Calculated properties

Q: What does r²SCAN give for Cd2SiGeP2As2 [P1, No. 1]?
A: The energy of mixing from CdSiPAs and CdGePAs in the Cc structure is -0.237 meV/atom.

Q: What does LDA give for Cd4Si3GeP4As4 [P1, No. 1] (remark: doubtful: it includes the strain energy of another functional's geometry)?
A: The energy of mixing from CdSiPAs and CdGePAs in the Cc structure is 0.441 meV/atom.